Calculated properties

Calculations on the band of the symmetric Ge-Si stretch of Si bonded to two Cl and two Ge (mixed with the symmetric Si-Cl stretch of Cl bonded to Si; motion of the slab's own bonds; one mode per cell) at the reacting site after the step SiCl2(g) → SiCl2* (at the two atoms of one dimer (bare Ge and bare Ge)) on Si(001)-(2×1) surface terminated with hydrogen except at the reaction site (cell covering 2.4 square nanometres) with GGA-PBEsol (remark: the product may have lower forms) yield an average bond length for the stretching mode of 2.352 Å.